1. Al4PdAg3Mg2 (P1): MACE-MPA-0 (machine-learned potential) (remark: doubtful) bulk modulus B0 72 GPa
2. Zr4CN3(11-20) slab (P-3m1), 8.0 Å thick film: DFT-LDA work function φ 3.7 eV
3. In3AlAs2Sb2 (P3m1), Ge substituting for Sb (site 2 of 2), 1 in 8: r2SCAN meta-GGA substitution energy E_sub 0.5 eV
4. In2Pd4Ca (P42/mnm): r2SCAN+rVV10 mean atomic volume 19 Å³/atom